First-principles data

Compound, Space group, System, Theory, Remark, Result
m-hafnium dioxide, -, "point defect Pb_Hf, charge +1, spin 1/2, about C1 symmetry, nucleus: Hf with 7 O at 2.04 to 2.21 Å, 2.14 Å from the atom with the most spin", hybrid DFT (HSE06), -, Voronoi spin population of the atom -0.014 electrons; s-orbital spin population in the atom's PAW sphere -0.001 electrons; integrated p spin density inside the atomic PAW sphere -0.001 electrons; d-projected spin magnetization within the atom's PAW sphere -0.015 electrons
4H-silicon carbide, -, "O_i–Si_C center, 4H polytype, charge -1, spin 1/2, on the hexagonal site of C, about Cs symmetry, nucleus: Si with 4 C at 1.88 to 1.89 Å, 4.89 Å from the atom with the most spin", DD-PBE0 on HSE06 geometries, this charge is never the stable one, Voronoi spin population of the atom 0.018 electrons
HfZrO4, Pc, "Zn on Hf's site, polar orthorhombic phase, Hf and Zr in alternate (001) planes, charge -1, spin 1/2, about C1 symmetry, nucleus: Zn with 6 O at 2.09 to 2.26 Å, part of the defect, 2.09 Å from the atom with the most spin", PBEsol on HSE06 geometries, this charge is never the stable one, Voronoi spin population of the atom 0.007 electrons
HfSiO4, I41/amd, "Al on Si's site next to Al on Si's site, charge -1, spin 1/2, about Cs symmetry, nucleus: Si with 4 O at 1.62 to 1.63 Å, 3.95 Å from the atom with the most spin", DD-PBE0 on HSE06 geometries, this charge is never the stable one, Voronoi spin population of the atom 0.000 electrons
wurtzite zinc(II) oxide, -, "Na_Zn–Ag_Zn center, charge 0, spin 1, about Cs symmetry, nucleus: Ag with 4 O at 2.06 to 2.13 Å, part of the defect and with the most spin", r²SCAN on HSE06 geometries, -, Voronoi spin population of the atom 0.538 electrons
w-aluminum nitride, -, "Sc_Al–Ca_Al center, charge +1, spin 1, about Cs symmetry, nucleus: Sc with 4 N at 2.02 to 2.08 Å, part of the defect, 4.7 Å from the atom with the most spin", DD-PBE0 on HSE06 geometries, -, Voronoi spin population of the atom 0.000 electrons
monoclinic ZrO2, P21/c, "Sc on Zr's site next to Ta on Zr's site, charge -1, spin 1/2, about C1 symmetry, nucleus: Sc with 7 O at 2.07 to 2.36 Å, part of the defect, 3.27 Å from the atom with the most spin", r²SCAN on HSE06 geometries, -, Voronoi spin population of the atom 0.002 electrons
zinc-blende gallium(III) arsenide, -, "Se_As–N_As center, charge 0, spin 1/2, about Cs symmetry, nucleus: Ga with 4 As at 2.45 to 2.47 Å, 7.61 Å from the atom with the most spin, mean of 2 alike", hybrid DFT (HSE06), this charge is never the stable one; the cell is far too small for this state, Voronoi spin population of the atom 0.016 electrons; s-orbital spin population in the atom's PAW sphere 0.009 electrons; integrated p spin density inside the atomic PAW sphere 0.005 electrons
alpha-aluminium oxide, R-3c, "N_O–Hf_Al center, charge +1, spin 1/2, about C1 symmetry, nucleus: Al with 5 O at 1.81 to 2.04 Å and 1 N at 1.93 Å, 1.93 Å from the atom with the most spin", r²SCAN on HSE06 geometries, -, Voronoi spin population of the atom -0.002 electrons
cassiterite (stannic oxide), -, "point defect Zn_Sn, charge 0, spin 1, about C2v symmetry, nucleus: Sn with 6 O at 2.01 to 2.08 Å, 4.71 Å from the atom with the most spin, mean of 2 alike", DD-PBE0 on HSE06 geometries, "a lower, rearranged state exists", Voronoi spin population of the atom 0.000 electrons
diamond cubic silicon, Fd-3m, "Zn_Si–Bi_Si center, charge 0, spin 1/2, about Cs symmetry, nucleus: Bi with 3 Si at 2.61 to 2.63 Å and 1 Zn at 2.66 Å, part of the defect, 3.82 Å from the atom with the most spin", hybrid DFT (HSE06), probably depends on the cell's size, Voronoi spin population of the atom 0.008 electrons; s-orbital spin population in the atom's PAW sphere -0.001 electrons; integrated p spin density inside the atomic PAW sphere 0.004 electrons; d-projected spin magnetization within the atom's PAW sphere 0.002 electrons
zinc-blende SiGe, -, "P_Si–P_Ge center, an ordered alloy, charge +1, spin 1/2, about C3v symmetry, nucleus: Ge with 4 Si at 2.40 Å, 6.19 Å from the atom with the most spin, mean of 3 alike", hybrid DFT (HSE06), -, Voronoi spin population of the atom 0.017 electrons; s-orbital spin population in the atom's PAW sphere 0.003 electrons; integrated p spin density inside the atomic PAW sphere 0.005 electrons; d-projected spin magnetization within the atom's PAW sphere 0.001 electrons